Calculated properties

[a mean-field microkinetic model on rev-vdW-DF2 (worse than guessing on published processes)] Rh-on-Rh(100) thermal ALD with bis(ethylene)(cyclopentadienyl)rhodium dosed before H₂O in each cycle, doses: 10 Pa for 2 s then 100 Pa for 10 s, with 5 s purges (remark: this model missed its lab check; the precursor already loosens a ligand as it lands; the model has no sink for the precursor's carbon, so any that stays limits growth; saturation is unsure, as dense layers rebuild the surface; no growth of Rh, with solid C favoured; that may be false, as this functional puts deposition too far uphill): net per-cycle Rh growth at 100 °C = 0.00 atoms/nm²